First-principles data

SrLaRh2N2 (P-4m2) was studied in PET-OMat-S (machine-learned potential), where its G_VRH equals 43.65 GPa, its Young's modulus (Voigt–Reuss–Hill average) equals 114.9 GPa, its C11 equals 275.5 GPa, its C12 equals 72.05 GPa, its C13 equals 51.45 GPa and its C33 equals 118.3 GPa.
Within PET-OMat-S (machine-learned potential), HfTa3W2 (P4/mmm) is found to have a G_VRH of 51.60 GPa, a Young's modulus (Voigt–Reuss–Hill average) of 141.4 GPa, a C11 of 271.0 GPa, a C12 of 144.3 GPa, a C13 of 140.2 GPa and a C33 of 250.8 GPa.
F6Li2Pb (P-31m) was studied in DFT (PBEsol), where its G_VRH equals 32.75 GPa, its Young's modulus (Voigt–Reuss–Hill average) equals 82.42 GPa, its C11 equals 90.92 GPa, its C12 equals 31.10 GPa and its C13 equals 42.66 GPa.
Within MACE-MPA-0 (machine-learned potential), CaLiP (P63/mmc) is found to have a G_VRH of 35.31 GPa, a Young's modulus (Voigt–Reuss–Hill average) of 84.30 GPa, a C11 of 105.0 GPa, a C12 of 27.30 GPa, a C13 of 21.43 GPa and a C33 of 70.77 GPa.
ordered CaHf0.5Zr1.5Ir2 (C222) was studied in PET-OMAD-S (machine-learned potential), where its G_VRH equals 36.02 GPa, its Young's modulus (Voigt–Reuss–Hill average) equals 98.54 GPa, its Γ-point frequency of the computational cell's topmost phonon branch equals 270.1 1/cm, its ΔE_mix vs. I4/mmm CaHf2Ir2 and I4/mmm CaZr2Ir2 equals 0.436 meV/atom, its Poisson's ratio (Voigt–Reuss–Hill average) equals 0.368 and its longitudinal wave velocity of the polycrystalline aggregate equals 4.168 km s⁻¹.
Hg3Se5TeZn3 (P3m1) was studied in DFT (PBEsol), where its G_VRH equals 18.09 GPa, its Young's modulus (Voigt–Reuss–Hill average) equals 48.78 GPa, its C11 equals 75.51 GPa, its C12 equals 42.95 GPa, its C13 equals 36.75 GPa and its C33 equals 100.5 GPa.
Within DFT (PBEsol), CaPdAuGa (R3m) is found to have a G_VRH of 26.23 GPa, a Young's modulus (Voigt–Reuss–Hill average) of 68.91 GPa, a C11 of 138.9 GPa, a C12 of 75.09 GPa, a C13 of 34.95 GPa and a C33 of 59.93 GPa.
ScIr2AgB2 (Cmmm) was studied in PET-OMat-S (machine-learned potential), where its G_VRH equals 75.16 GPa, its Young's modulus (Voigt–Reuss–Hill average) equals 197.5 GPa, its Poisson's ratio (Voigt–Reuss–Hill average) equals 0.314, its longitudinal wave velocity of the polycrystalline aggregate equals 4.975 km s⁻¹, its transverse acoustic velocity v_T in polycrystalline form equals 2.590 km s⁻¹ and its Θ_D (elastic) equals 359.7 K.
Within PET-OMat-S (machine-learned potential), AgNi2InSb (P3m1) is found to have a G_VRH of 39.44 GPa, a Young's modulus (Voigt–Reuss–Hill average) of 104.8 GPa, a C11 of 159.6 GPa, a C12 of 93.29 GPa, a C13 of 65.27 GPa and a C33 of 153.2 GPa.
Within MACE-MPA-0+D3(BJ) (machine-learned potential), P4SiTl2Zn (I-42m) is found to have a G_VRH of 27.83 GPa, a Young's modulus (Voigt–Reuss–Hill average) of 74.86 GPa, a C11 of 105.7 GPa, a C12 of 64.86 GPa, a C13 of 68.16 GPa and a C33 of 111.6 GPa.
Within rVV10, BiSSbSeTe (Cm) is found to have a G_VRH of 18.82 GPa, a Young's modulus (Voigt–Reuss–Hill average) of 47.46 GPa, a Γ-point frequency of the computational cell's topmost phonon branch of 216.3 1/cm, a ΔE_mix vs. Cm BiSbSTe2 and Cm BiSbSSe2 of -8.179 meV/atom and a Poisson's ratio (Voigt–Reuss–Hill average) of 0.261.
ordered InSb0.25As0.75 (Pm-3m) was studied in PET-OMAD-S (machine-learned potential), where its G_VRH equals 20.68 GPa, its Young's modulus (Voigt–Reuss–Hill average) equals 55.47 GPa, its Γ-point frequency of the computational cell's topmost phonon branch equals 171.6 1/cm, its ΔE_mix vs. Fm-3m InAs and Fm-3m InSb equals 30.34 meV/atom and its Poisson's ratio (Voigt–Reuss–Hill average) equals 0.341.
Mo4Nb2Ru (R3m) was studied in SevenNet-l3i5 (machine-learned potential), where its G_VRH equals 53.18 GPa, its Young's modulus (Voigt–Reuss–Hill average) equals 148.0 GPa, its C11 equals 304.9 GPa, its C12 equals 191.7 GPa, its C13 equals 182.1 GPa and its C33 equals 318.1 GPa.
Bi2NaO6Ta (R3) was studied in SevenNet-l3i5 (machine-learned potential), where its G_VRH equals 26.17 GPa, its Young's modulus (Voigt–Reuss–Hill average) equals 68.84 GPa, its C11 equals 127.8 GPa, its C12 equals 84.88 GPa, its C13 equals 26.21 GPa and its C33 equals 75.87 GPa.
BaCu2TiTe3Se (P1) was studied in PET-OMat-S (machine-learned potential), where its G_VRH equals 12.25 GPa, its Young's modulus (Voigt–Reuss–Hill average) equals 31.97 GPa, its Poisson's ratio (Voigt–Reuss–Hill average) equals 0.304, its longitudinal wave velocity of the polycrystalline aggregate equals 2.891 km s⁻¹, its transverse acoustic velocity v_T in polycrystalline form equals 1.533 km s⁻¹ and its Θ_D (elastic) equals 162.7 K.
Within MACE-MPA-0 (machine-learned potential), CuIn4Rh (I422) is found to have a G_VRH of 30.63 GPa, a Young's modulus (Voigt–Reuss–Hill average) of 80.81 GPa, a C11 of 119.3 GPa, a C12 of 69.36 GPa, a C13 of 49.04 GPa and a C33 of 103.0 GPa.
Within PET-OMat-S (machine-learned potential), BeS2Zn (P-4m2) is found to have a G_VRH of 45.58 GPa, a Young's modulus (Voigt–Reuss–Hill average) of 114.9 GPa, a C11 of 147.1 GPa, a C12 of 29.83 GPa, a C13 of 59.96 GPa and a C33 of 125.3 GPa.
Cd2HgSeTe2 (P3m1) was studied in DFT (PBEsol), where its G_VRH equals 13.75 GPa, its Young's modulus (Voigt–Reuss–Hill average) equals 37.36 GPa, its C11 equals 66.69 GPa, its C12 equals 35.40 GPa, its C13 equals 30.30 GPa and its C33 equals 70.44 GPa.
AgGaTe4Zn2 (I-42m) was studied in MACE-MPA-0 (machine-learned potential), where its G_VRH equals 16.99 GPa, its Young's modulus (Voigt–Reuss–Hill average) equals 44.74 GPa, its C11 equals 54.45 GPa, its C12 equals 33.97 GPa, its C13 equals 34.01 GPa and its C33 equals 53.00 GPa.
Within Stillinger-Weber (force field), CdHg2ZnTe4 (Pm) is found to have a G_VRH of 17.21 GPa, a Young's modulus (Voigt–Reuss–Hill average) of 45.79 GPa, a Γ-point frequency of the computational cell's topmost phonon branch of 253.8 1/cm, a ΔE_mix vs. Pm Cd3ZnTe4 and Pm Hg3ZnTe4 of 0.040 meV/atom, a Poisson's ratio (Voigt–Reuss–Hill average) of 0.331 and a longitudinal wave velocity of the polycrystalline aggregate of 3.119 km s⁻¹.
Within MACE-MPA-0 (machine-learned potential), ordered Ga0.4In0.6N (R3m) is found to have a G_VRH of 54.49 GPa, a Young's modulus (Voigt–Reuss–Hill average) of 142.0 GPa, a C11 of 203.1 GPa, a C12 of 78.20 GPa, a C13 of 69.79 GPa and a C33 of 243.7 GPa.
Au3Cs3F3KRb2 (Cm) was studied in PET-MAD-S 1.6 (machine-learned potential), where its G_VRH equals 7.81 GPa, its Young's modulus (Voigt–Reuss–Hill average) equals 20.30 GPa, its Poisson's ratio (Voigt–Reuss–Hill average) equals 0.300, its longitudinal wave velocity of the polycrystalline aggregate equals 2.228 km s⁻¹, its transverse acoustic velocity v_T in polycrystalline form equals 1.191 km s⁻¹ and its Θ_D (elastic) equals 125.3 K.
Within PET-OMat-S (machine-learned potential), NiO3Zr (R-3) is found to have a G_VRH of 84.67 GPa, a Young's modulus (Voigt–Reuss–Hill average) of 214.8 GPa, a C11 of 289.8 GPa, a C12 of 154.0 GPa, a C13 of 63.69 GPa and a C33 of 268.4 GPa.
Within PET-MAD-S 1.6 (machine-learned potential), HfN6WZr4 (P3m1) is found to have a G_VRH of 156.9 GPa, a Young's modulus (Voigt–Reuss–Hill average) of 385.2 GPa, a C11 of 453.8 GPa, a C12 of 121.2 GPa, a C13 of 120.8 GPa and a C33 of 488.6 GPa.